Simulation summary

DFT-r2SCAN run on hexagonal GaN, In_Ga-Li_Ga associate, charge -2, Cs symmetry, local vibrational mode: the 9th highest of 9, in a phonon gap finished: fraction of the mode's kinetic energy localized on the defect's Li atom = 0.29, normalized kinetic energy distribution (KED) weight in the mode for a neighboring N atom 2.02 Å away from the defect's Li = 0.26, squared amplitude of the normalized mass-weighted eigenvector on a nearby Ga atom (larger value of 2 such atoms) = 0.07, fractional contribution of a nearby gallium atom to the kinetic energy of the mode (lesser of 2 such contributions) = 0.07, normalized kinetic energy distribution (KED) weight in the mode for a neighboring N atom 2.03 Å away from the defect's Li = 0.04, normalized kinetic energy distribution (KED) weight in the mode for a neighboring N atom 1.99 Å away from the defect's Li = 0.04